Simulation summary

crystal  symmetry  case  method  remark  result
Mg₄Zn₃HgF₈  R3̄m, No. 166  -  GGA-PBEsol  doubtful: the cell and its end members may not have kept one structure  ΔE_mix vs. R3̄m MgHgF₂ and R3̄m MgZnF₂ -4.273 meV atom⁻¹
TiMo4S8Se2  Cm  sheet, 1 layer  LDA  doubtful  E_vac − E_CBM 5.8 eV
HfTa₅Ir₁₀  P2/m, No. 10  -  BEEF-vdW  -  density of states within about 0.4 eV of the Fermi energy 0.612 states/eV per atom
Ca₃Cu₄Si₂  C2/m, No. 12  (010) slab, 8.0 Å thick  optB86b-vdW  doubtful: it includes the strain energy of another functional's geometry  γ_surf 1.2 J m-2
Pd₃Ag₂Hg₂  C2/c, No. 15  -  WC  -  computed band gap Eg 0.0 eV
MgMoN₂  P6₃/mmc, No. 194  gold replacing molybdenum (Au(Mo)), 1 of 8 replaced  r²SCAN  -  substitution energy 9.4 eV
ScHf₃Pt₂  -  (110)-oriented film, thickness: approx. 8 Å, indexing: ordered cell  rev-vdW-DF2  -  work function Φ 3.5 eV
TiMo₂RuN₄  P3̄m1, No. 164  -  PET-MAD-S 1.6 (machine-learned potential)  doubtful: the cell is unstable against strain in DFT  polycrystalline shear modulus in the Voigt-Reuss-Hill approximation 132.4 GPa; E_VRH 340.4 GPa; c11 400.0 GPa; c12 179.4 GPa; c13 186.3 GPa; c33 491.8 GPa
CsCl-type CoSi  -  niobium replacing cobalt (Nb(Co)), 1 of 16 replaced  GGA-PBEsol  -  density of states within about 0.4 eV of the Fermi energy 0.617 states/eV per atom; near-EF spin polarization -23.23 %; total spin magnetic moment of the cell 7.366 Bohr magnetons; maximum local spin moment 0.711 Bohr magnetons
Co₄PtNi  P6/mmm, No. 191  (112̄0) slab, 6.0 Å thick  EAM (force field)  -  γ_surf 2.1 J m-2
Mo₄Cr  I4/m, No. 87  -  r²SCAN  -  lattice parameter a 6.923 Å; c 3.098 Å
MgRh₂Zn₂  -  (100)-oriented film, thickness ≈ 14 Å, indices referred to the ordered cell, In substituted for the outermost Zn  GGA-PBEsol  -  density of states within about 0.2 eV of the Fermi energy 0.401 states/eV per atom
Ta₄W₅  I4/mmm, No. 139  vanadium replacing tungsten (next to 8 W), 1 of 15 replaced  LDA  -  density of states within about 0.4 eV of the Fermi energy 0.726 states/eV per atom
Ga₄PAsSb₂  Pmm2, No. 25  neutral antimony vacancy defect (Vac(Sb)), cell size N_atoms = 32  r²SCAN  -  mean radial shift ⟨Δr⟩ of the defect's first neighbours (negative if inward) -0.465 Å; maximum atomic displacement in the host lattice 0.712 Å
Zr₂CoNi  P2₁/m, No. 11  (100) slab, 9.8 Å thick  LDA  -  density of states within about 0.2 eV of the Fermi energy 0.932 states/eV per atom
MgNiO₃  Pnma, No. 62  -  LDA  doubtful: it includes the strain energy of another functional's geometry  ΔEf -1.7 eV/atom